Al2ZnNiEu (space group I4mm); PET-OMat-S (machine-learned potential); bulk elastic modulus: 73 GPa
AlMoV4 (space group P4/mmm); DFT-HSE06 (remark: without LO-TO splitting); highest Γ-point phonon frequency: 349 cm⁻¹